Calculated properties

We ran DD-RSH-CAM on Ta on Si's site in Si2CN4 (Aea2) and found that its closest tantalum–nitrogen distance, charge state -3 is 2.02 angstrom, its Δr(Ta) from the lattice site, q = -3 is 0.36 angstrom, its closest tantalum–nitrogen distance, charge state -4 is 1.84 angstrom and its Δr(Ta) from the lattice site, q = -4 is 0.57 angstrom.